First-principles data

GeSi3O8 in P-4, biaxially strained by +1.6% in the (001) plane by DFT (PBEsol) → strain perpendicular to the (001) plane -0.759 %